Q: What does DFT (r2SCAN) give for the (10-11) Ta5Nb2Co6 surface (R-3m, rhombohedral) (8.4 Å film)?
A: The DOS within ~0.2 eV of EF is 1.204 states/eV per atom.

Q: What does vdW-DF2 give for a (001) thin film of Hf2Ta3 (about 9 Å thick ({433} on the underlying cubic axes), with Sc for the outermost Hf)?
A: The DOS within ~0.2 eV of EF is 1.124 states/eV per atom.

Q: What does HSE12s give for the (10-10) ZrTaAlC surface (P6_3mc, hexagonal) (10.9 Å film)?
A: The DOS within ~0.2 eV of EF is 0.504 states/eV per atom.

Task: estimate the r²SCAN-L result for Pd2PtSn2 (Cmc2_1, orthorhombic).
Answer: DOS within ~0.2 eV of EF 0.340 states/eV per atom

Task: estimate the DFT-PBEsol result for the (101) MoSi2-type Au2Al surface (12.4 Å film).
Answer: DOS within ~0.2 eV of EF 0.258 states/eV per atom

Task: estimate the hybrid DFT (HSE06) result for the (100) YAu surface (Cmcm, orthorhombic) (11.1 Å film).
Answer: DOS within ~0.2 eV of EF 0.601 states/eV per atom

Q: What does MGGAC give for the (100) surface of Au5Ag2Al (Pbam) (8.4 Å film)?
A: The DOS within ~0.2 eV of EF is 0.326 states/eV per atom.

Q: What does hybrid DFT (HSE06) give for a (101) thin film of VCu2 (about 10 Å thick ({331} on the underlying cubic axes))?
A: The DOS within ~0.2 eV of EF is 0.565 states/eV per atom.